DFT results

An In atom (bonded to 6 O; 3.18 Å from the defect) at interstitial H (charge -1; as H on metal; nearest metals Zn at 1.6 Å, Zn at 1.7 Å, In at 3.2 Å, In at 3.4 Å and Zn at 3.4 Å) in InGaZnO4 (amorphous, low density, 5.53 g/cm³) was studied in r2SCAN meta-GGA (remark: such values missed their lab check, which had only other elements; a learned potential made the glass; usually not the lowest form at this charge), where its quadrupole coupling constant C_Q of ¹¹⁵In equals 267 MHz and its asymmetry η_Q of the quadrupole coupling tensor equals 0.39.